Simulation summary

## interstitial O near the interface of amorphous SiO2 on monolayer MoS2, 0.1 Å into the monolayer MoS2 from interface 1, bonded to 1 S at charge 0, bonded to 1 S at charge -2
HSE06+D3(BJ) results
remark: one site in one model; one charge is only metastable; includes a wider rearrangement of the stack; not converged with the cell's size; a charge may be bound only by the small cell; this method missed its lab check
optical charge transition level from -2 to -1 with respect to the VBM of single-layer MoS2, positive upward: 2.16 eV
relaxation energy after the vertical transition from charge -2 to -1: 0.23 eV
mass-weighted atomic displacement on charge capture or emission, ΔQ (-1/-2): 2.9 amu^½ Å